Within DFT-r2SCAN, Ti-doped InGaZnO4 (R3m, 25% of Zn sites substituted, 3.1×10²¹ cm⁻³) (layered Ga/Zn ordering, periodically repeated neutral impurities of C_s symmetry, r2SCAN lattice of the pure host crystal, spin-orbit coupling not included) (remark: not checked against measurements; another form is close in energy, and other methods may prefer it; the valence band edge is ill-defined) is found to have a shift on doping of the fourth-lowest level into which the valence band edge splits (majority spin) of -0.442 eV, a spectral weight of the fourth-lowest level into which the valence band edge splits (majority spin) of 35 %, a shift on doping of the fifth-lowest level into which the valence band edge splits (majority spin) of 5.085 eV and a spectral weight of the fifth-lowest level into which the valence band edge splits (majority spin) of 18 %. InGaZnO4 (R3m) with Sb on 25% of the Zn sites (3.1×10²¹ cm⁻³) (crystal with Ga and Zn in separate layers, periodic array of neutral dopants, at the undoped r2SCAN lattice, site symmetry 1, no spin-orbit coupling) was studied in DFT-r2SCAN (remark: not checked against measurements; the host is distorted throughout the cell; another form is close in energy, and other methods may prefer it; the valence band edge is ill-defined), where its shift on doping of the fourth-lowest level into which the valence band edge splits equals 0.389 eV and its spectral weight of the fourth-lowest level into which the valence band edge splits equals 8 %.